DFT results

Te replacing Se in cubic sodium tetraselenophosphate (1 in 16) was studied in SevenNet-l3i5 (machine-learned potential), where its substitution energy equals 0.5 eV. PtSbSe (Pmn21, #31) was studied in r2SCAN+SOC, where its near-Fermi-level density of states (DOS, window half-width ≈ 0.2 eV) equals 0.500 states/eV per atom.